SevenNet-l3i5 (machine-learned potential) predicts that Nb<sub>5</sub>V<sub>2</sub> (I4/mmm) (ε<sub>biax</sub> = -3.6% in the (001) plane, all other strains zero) has an energy relative to the unstrained structure of 44.20 meV atom⁻¹ and an average in-plane normal stress (+ tensile, − compressive) of -12.69 GPa.
HSE06+D3 predicts that CClN (I4mm) (at 2 GPa) has an E<sub>onset</sub> (α = 10 μm⁻¹) of 7.800 eV, a reflectivity at 589 nm of 5.826 %, a refractive index at a wavelength of 589 nm of 1.636, a k at 589 nm of 0.000, a refractive index at a wavelength of 193 nm of 1.943 and a k at 193 nm of 0.000.
N12 gives V<sub>5</sub>In (Cmmm) a volume per atom of 14.2 Å³ per atom.
HSE06+D3 gives carbon dioxide phase III (at 4 GPa) (remark: doubtful: two programs disagree under rVV10) a calculated band-gap energy of 8.61 eV.
PET-OMat-S (machine-learned potential) predicts that HfMo2Si3C6 (P3m1) has a B<sub>0</sub> of 188 GPa.
r²SCAN predicts that ordered Ga<sub>0.25</sub>Al<sub>0.75</sub>P<sub>0.5</sub>As<sub>0.5</sub> (C2) has a formation enthalpy of -0.63 eV atom⁻¹.
OFR2 predicts that TiGaBr<sub>6</sub> (R-3) has a volume per atom of 25.8 Å³ per atom.
optB88-vdW gives vanadium digermanide (VGe<sub>2</sub>) (Fddd) a calculated band-gap energy of 0.00 eV.
MS-PBEl gives LuV<sub>2</sub> (P6/mmm) a D(E) averaged from about 0.2 eV below to about 0.2 eV above E<sub>F</sub> of 0.933 states/eV per atom and an average Fermi velocity of 2.997 10⁵ m/s.
optPBE-vdW gives Cd4Cu3 (I4/mmm) a D(E) averaged from about 0.2 eV below to about 0.2 eV above E<sub>F</sub> of 0.276 states/eV per atom.
HSE predicts that beta-silver aluminate (+1.5% strain applied along the [010] axis) has an E<sub>onset</sub> (α = 10 μm⁻¹) of 4.978 eV, a reflectivity at 589 nm of 9.356 %, a refractive index at a wavelength of 589 nm of 1.881, a k at 589 nm of 0.000, a refractive index at a wavelength of 193 nm of 2.102 and a k at 193 nm of 0.498.
AM05 predicts that Au2SnSb (P-6m2) has a calculated band-gap energy of 0.00 eV.
GGA-PBEsol predicts that BaCdGeS<sub>4</sub> (P2<sub>1</sub>/m) has a volume per atom of 24.3 Å³ per atom.
BLYP gives Ti<sub>3</sub>HfC<sub>3</sub> (Cmcm) (remark: doubtful: it includes the strain energy of another functional's geometry) a formation enthalpy of -0.89 eV atom⁻¹.
HSE gives Mg<sub>4</sub>Pt<sub>3</sub>Al (P4/mmm) a calculated band-gap energy of 0.00 eV.
MN12-SX gives MgAl<sub>2</sub>SiO<sub>6</sub> (R-3) a conduction-band effective mass of 0.40 m0.
SevenNet-l3i5 (machine-learned potential) gives AlIn2GaP3Sb (Pm) (+0.8% biaxial strain in the (001) plane) an energy relative to the unstrained structure of 1.290 meV atom⁻¹ and an average in-plane normal stress (+ tensile, − compressive) of 0.996 GPa.
GGA-PBEsol gives elpasolite cesium sodium indium chloride a volume per atom of 28.9 Å³ per atom.
MACE-MPA-0 (machine-learned potential) predicts that Pd<sub>5</sub>Ni (P-62m) has a formation enthalpy of 0.04 eV atom⁻¹.
r²SCAN predicts that Cd<sub>6</sub>S<sub>2</sub>SeTe<sub>3</sub> (C2/m) has a ⟨d⟩ from the Cd site to its 6 NNs of 2.915 Å.
r²SCAN+D3(BJ) predicts that zinc selenate (ZnSeO<sub>4</sub>) (I4<sub>1</sub>/a) (-0.75% strain applied along the [100] axis) has a 50th-percentile optical transition energy of 9.814 eV.
GGA-PBEsol gives V2Ta3Si4 (P21/c) a volume per atom of 14.3 Å³ per atom.
PBE0 gives layered LiCrO2 (R-3m) (spins alternating (10-11) planes) a net magnetization of 0.00 μB/atom.
SevenNet-0 (machine-learned potential) gives GaAlO<sub>3</sub> (Cmcm) a volume per atom of 9.0 Å³ per atom.